Simulation summary

| Crystal | Space group | System | Method | Result |
|---|---|---|---|---|
| VNbO5 | Pm | +0.8% biaxial strain in the (001) plane | DFT-PBEsol | longest distance from Nb to its first shell of neighbours 2.103 Å; strain normal to the (001) plane -0.159 % |
| RuNbO4 | Cmmm | ε_biax = +2% in the (001) plane | DFT-PBEsol | longest distance from Nb to its first shell of neighbours 2.010 Å; strain normal to the (001) plane -2.949 % |
| ordered Ta1.5Nb0.5O5 | Pm | ε_biax = +4.5% in the (100) plane | DFT-PBEsol | longest distance from Nb to its first shell of neighbours 2.341 Å; strain normal to the (100) plane -3.041 % |
| HfTaNb2C4 | Cmmm | 3 GPa | DFT-r2SCAN | longest distance from Nb to its first shell of neighbours 2.251 Å; change in volume -0.964 % |
| VNbS4 | Cmmm | ε_biax = +1% in the (001) plane | DFT-PBE | longest distance from Nb to its first shell of neighbours 2.534 Å; strain normal to the (001) plane -0.665 % |
| NbTiV2Si4 | Pmmm | -1% biaxial strain in the (010) plane | DFT-PBEsol | longest distance from Nb to its first shell of neighbours 2.904 Å; strain normal to the (010) plane 1.216 % |
| Ta2NbTe6 | Cm | ε_biax = +1.5% in the (100) plane | PBE+D3(BJ) | longest distance from Nb to its first shell of neighbours 2.898 Å; strain normal to the (100) plane -1.465 % |
| Nb8C3N5 | Pmmm | ε_biax = +1.5% in the (001) plane | DFT-PBE | longest distance from Nb to its first shell of neighbours 2.280 Å; strain normal to the (001) plane -1.456 % |